First-principles data

ZrO2 (Pca21), Rh on Zr's site, in the growth that favours it most, with chemical potentials relative to the elements of -0.32 eV for Rh and -8.63 eV for Zr
functional: r2SCAN with HSE06 band edges
remark: not checked against measurements
energy of formation for net charge -4 with the electron chemical potential at the VBM: 16.06 eV

Pb2ZrTiO6 (R3m), Ag on Zr's site, in the growth that favours it most, with chemical potentials relative to the elements of 0 eV for Ag and -9.04 eV for Zr
functional: r2SCAN with HSE06 band edges
remark: not checked against measurements
energy of formation for net charge +4 with the electron chemical potential at the VBM: 1.39 eV
energy of formation for net charge +3 with the electron chemical potential at the VBM: 1.39 eV
energy of formation for net charge +2 with the electron chemical potential at the VBM: 2.14 eV
energy of formation for net charge +1 with the electron chemical potential at the VBM: 2.63 eV
energy of formation for net charge 0 with the electron chemical potential at the VBM: 3.23 eV
energy of formation for net charge -1 with the electron chemical potential at the VBM: 3.96 eV

Ga1 P1, palladium interstitial defect (Pdᵢ), under the most favourable growth conditions for the dopant, Δμ_Pd = -0.68 eV relative to the elemental phase
functional: r2SCAN with HSE06 band edges
remark: a lower state may be missing; the defect may not keep this charge in a larger cell; an unsure finite-size correction; not checked against measurements
energy of formation for net charge +3 with the electron chemical potential at the VBM: 2.82 eV

monoclinic HfO2 (P21/c), N on O's site, on the 4e site with 3 Hf + 1 O neighbours at a mean 2.19 Å, with the pure elements as reservoirs
functional: DFT-HSE06
remark: an unsure finite-size correction; not checked against measurements
energy of formation for net charge +5 with the electron chemical potential at the VBM: -0.74 eV

inverse spinel Zn₂SnO₄ (No. 91), potassium-on-tin substitution (KSn), dopant-favourable growth limit, (Δμ_K, Δμ_Sn) = (-2.36, -3.41) eV with respect to the elements
functional: r2SCAN with HSE06 band edges
remark: not converged with the cell's size; an unsure finite-size correction; not checked against measurements
energy of formation for net charge -3 with the electron chemical potential at the VBM: 11.98 eV

rock-salt PbSe (Fm-3m), interstitial C, in the growth that favours it most, with chemical potentials relative to the elements of 0 eV for C
functional: r2SCAN+rVV10 with HSE06 band edges
remark: a lower state may be missing; not checked against measurements
energy of formation for net charge +4 with the electron chemical potential at the VBM: 4.59 eV
energy of formation for net charge +3 with the electron chemical potential at the VBM: 5.29 eV
energy of formation for net charge +2 with the electron chemical potential at the VBM: 4.65 eV
energy of formation for net charge +1 with the electron chemical potential at the VBM: 4.68 eV
energy of formation for net charge 0 with the electron chemical potential at the VBM: 4.77 eV
energy of formation for net charge -1 with the electron chemical potential at the VBM: 5.33 eV

Al1 Ga1 Sb2 (No. 115), niobium-on-gallium substitution (NbGa), atomically ordered alloy, growth limit most favourable to defect formation, niobium and gallium chemical potentials of -0.81 and -0.3 eV, respectively, measured from the elements
functional: r2SCAN+rVV10 with HSE06 band edges
remark: not converged with the cell's size; not checked against measurements
energy of formation for net charge -1 with the electron chemical potential at the VBM: 3.96 eV

Mg1 Se4 Zn3 (No. 215), arsenic interstitial defect (Asᵢ), ordered alloy, at the chemical-potential limit that minimizes the defect formation energy, μ_As = 0 eV referenced to the element
functional: r2SCAN with HSE06 band edges
remark: a lower state may be missing; not checked against measurements
energy of formation for net charge +2 with the electron chemical potential at the VBM: 1.30 eV
energy of formation for net charge +1 with the electron chemical potential at the VBM: 1.62 eV
energy of formation for net charge 0 with the electron chemical potential at the VBM: 3.29 eV
energy of formation for net charge -1 with the electron chemical potential at the VBM: 5.07 eV
ΔH_f (E_F = E_VBM + E_g/2): 2.94 eV

bixbyite Dy₂O₃, selenium-on-oxygen substitution (SeO), dopant-favourable growth limit, (Δμ_Se, Δμ_O) = (0, -2.11) eV with respect to the elements
functional: r2SCAN with HSE06 band edges
remark: the guest's 4f shell is frozen; not checked against measurements
energy of formation for net charge +3 with the electron chemical potential at the VBM: -1.61 eV
energy of formation for net charge +2 with the electron chemical potential at the VBM: -1.04 eV
energy of formation for net charge 0 with the electron chemical potential at the VBM: 2.74 eV
energy of formation for net charge -1 with the electron chemical potential at the VBM: 7.88 eV
energy of formation for net charge -2 with the electron chemical potential at the VBM: 13.59 eV
ΔH_f (E_F = E_VBM + E_g/2): 2.74 eV

Al3 Ga1 P4 (No. 215), carbon interstitial defect (Cᵢ), ordered alloy, at the chemical-potential limit that minimizes the defect formation energy, μ_C = 0 eV referenced to the element
functional: r2SCAN with HSE06 band edges
remark: a lower state may be missing; the defect may not keep this charge in a larger cell; not checked against measurements
energy of formation for net charge +3 with the electron chemical potential at the VBM: 3.91 eV

Al7 N8 Sc1 (No. 8), palladium-on-aluminum substitution (PdAl), alloy with ordered site occupancy, 2a crystallographic site with 4 adjacent nitrogen atoms, 1.91 Å away on average, μ_i set to the energy per atom of each pure element
functional: DFT-HSE06
remark: a hybrid suits this metal reservoir poorly; not checked against measurements
energy of formation for net charge -2 with the electron chemical potential at the VBM: 12.33 eV
energy of formation for net charge -3 with the electron chemical potential at the VBM: 16.50 eV

S3 Se1 Zn4 (No. 215), fluorine-on-selenium substitution (FSe), atomically ordered alloy, growth limit most favourable to defect formation, fluorine and selenium chemical potentials of -3.9 and -1.7 eV, respectively, measured from the elements
functional: r2SCAN with HSE06 band edges
remark: not checked against measurements
energy of formation for net charge +1 with the electron chemical potential at the VBM: -0.48 eV
energy of formation for net charge -1 with the electron chemical potential at the VBM: 4.19 eV
ΔH_f (E_F = E_VBM + E_g/2): 1.04 eV

In3AlAs4 (P-43m), interstitial Au, an ordered alloy, in the growth that favours it most, with chemical potentials relative to the elements of 0 eV for Au
functional: r2SCAN+rVV10 with HSE06 band edges
remark: a lower state may be missing; not checked against measurements
energy of formation for net charge +2 with the electron chemical potential at the VBM: 1.41 eV
energy of formation for net charge +1 with the electron chemical potential at the VBM: 1.01 eV
energy of formation for net charge -1 with the electron chemical potential at the VBM: 3.49 eV
ΔH_f (E_F = E_VBM + E_g/2): 1.53 eV

α-BeO, scandium-on-beryllium substitution (ScBe), dopant-favourable growth limit, (Δμ_Sc, Δμ_Be) = (-0.91, -0.12) eV with respect to the elements
functional: r2SCAN with HSE06 band edges
remark: not converged with the cell's size; not checked against measurements
energy of formation for net charge +1 with the electron chemical potential at the VBM: -1.97 eV
energy of formation for net charge 0 with the electron chemical potential at the VBM: 5.02 eV
energy of formation for net charge -1 with the electron chemical potential at the VBM: 13.55 eV
energy of formation for net charge -2 with the electron chemical potential at the VBM: 22.35 eV
ΔH_f (E_F = E_VBM + E_g/2): 2.81 eV

Hf1 O4 Zr1 (No. 65), rhenium-on-hafnium substitution (ReHf), dopant-favourable growth limit, (Δμ_Re, Δμ_Hf) = (0, -6.48) eV with respect to the elements
functional: r2SCAN with HSE06 band edges
remark: the host itself is unstable; the chemical potentials are unsure; not checked against measurements
energy of formation for net charge -3 with the electron chemical potential at the VBM: 14.73 eV
ΔH_f (E_F = E_VBM + E_g/2): 0.73 eV

1T-HfS2 (P-3m1), Li on Hf's site, in the growth that favours it most, with chemical potentials relative to the elements of -2.46 eV for Li and -5.1 eV for Hf
functional: r2SCAN+rVV10 with HSE06 band edges
remark: not checked against measurements
energy of formation for net charge +1 with the electron chemical potential at the VBM: 3.13 eV
energy of formation for net charge -1 with the electron chemical potential at the VBM: 3.51 eV
energy of formation for net charge -3 with the electron chemical potential at the VBM: 4.84 eV
ΔH_f (E_F = E_VBM + E_g/2): 2.06 eV

InAlP2 (P-4m2), Si on In's site, in the growth that favours it most, with chemical potentials relative to the elements of 0 eV for Si and -0.39 eV for In
functional: r2SCAN with HSE06 band edges + a hydrogenic model with r2SCAN's band mass
remark: not checked against measurements
energy of formation for net charge 0 with the electron chemical potential at the VBM: 1.31 eV

cubic La2O3 (Ia-3), interstitial Ru, in the growth that favours it most, with chemical potentials relative to the elements of 0 eV for Ru
functional: r2SCAN with HSE06 band edges
remark: a lower state may be missing; not checked against measurements
energy of formation for net charge +3 with the electron chemical potential at the VBM: -4.25 eV
energy of formation for net charge +2 with the electron chemical potential at the VBM: -2.52 eV
energy of formation for net charge +1 with the electron chemical potential at the VBM: 0.71 eV
energy of formation for net charge 0 with the electron chemical potential at the VBM: 4.28 eV
ΔH_f (E_F = E_VBM + E_g/2): 2.40 eV

As2 Se3 (No. 12), gadolinium-on-arsenic substitution (GdAs), Wyckoff 4i site, 6 Se neighbours at a mean 2.68 Å, Δμ_Gd = 0 eV, Δμ_As = 0 eV
functional: r2SCAN+rVV10 with HSE06 band edges
remark: the guest's 4f shell is frozen; not checked against measurements
energy of formation for net charge +2 with the electron chemical potential at the VBM: -4.07 eV
energy of formation for net charge 0 with the electron chemical potential at the VBM: -4.65 eV
ΔH_f (E_F = E_VBM + E_g/2): -4.65 eV

Al1 Sb1, bromine-on-antimony substitution (BrSb), dopant-favourable growth limit, (Δμ_Br, Δμ_Sb) = (-1.66, -0.48) eV with respect to the elements
functional: r2SCAN+rVV10 with HSE06 band edges
remark: not checked against measurements
energy of formation for net charge +2 with the electron chemical potential at the VBM: 0.84 eV
energy of formation for net charge +1 with the electron chemical potential at the VBM: 1.84 eV
energy of formation for net charge 0 with the electron chemical potential at the VBM: 2.69 eV
ΔH_f (E_F = E_VBM + E_g/2): 2.60 eV

cubic perovskite SrTiO₃, barium-on-strontium substitution (BaSr), dopant-favourable growth limit, (Δμ_Ba, Δμ_Sr) = (-4.87, -5.08) eV with respect to the elements
functional: r2SCAN with HSE06 band edges
remark: not checked against measurements
energy of formation for net charge 0 with the electron chemical potential at the VBM: 0.12 eV
ΔH_f (E_F = E_VBM + E_g/2): 0.12 eV

C1 N4 Si2 (No. 41), niobium-on-carbon substitution (NbC), μ_Nb = -2.85 eV and μ_C = 0 eV, referenced to the elements
functional: r2SCAN with HSE06 band edges
remark: the host itself is unstable; the chemical potentials are unsure; not converged with the cell's size; an unsure finite-size correction; not checked against measurements
energy of formation for net charge -3 with the electron chemical potential at the VBM: 16.64 eV
energy of formation for net charge -4 with the electron chemical potential at the VBM: 23.16 eV
energy of formation for net charge -5 with the electron chemical potential at the VBM: 28.78 eV

MgAl₂O₄ spinel (No. 227), sulfur-on-oxygen substitution (SO), dopant-favourable growth limit, (Δμ_S, Δμ_O) = (0, -2.89) eV with respect to the elements
functional: r2SCAN with HSE06 band edges
remark: not checked against measurements
energy of formation for net charge +2 with the electron chemical potential at the VBM: -0.63 eV
energy of formation for net charge +1 with the electron chemical potential at the VBM: 0.74 eV
energy of formation for net charge 0 with the electron chemical potential at the VBM: 2.48 eV
ΔH_f (E_F = E_VBM + E_g/2): 2.48 eV

rhombohedral Bi2Se3 (R-3m), Si on Se's site, on the 6c site with 3 Bi neighbours at a mean 2.85 Å, in the growth that favours it most, with chemical potentials relative to the elements of -0.19 eV for Si and -0.73 eV for Se
functional: r2SCAN+rVV10 with HSE06 band edges
remark: not checked against measurements
energy of formation for net charge +4 with the electron chemical potential at the VBM: 0.08 eV
energy of formation for net charge +3 with the electron chemical potential at the VBM: 0.80 eV
energy of formation for net charge +2 with the electron chemical potential at the VBM: 1.15 eV
energy of formation for net charge 0 with the electron chemical potential at the VBM: 2.01 eV
energy of formation for net charge -1 with the electron chemical potential at the VBM: 2.80 eV
energy of formation for net charge -2 with the electron chemical potential at the VBM: 3.52 eV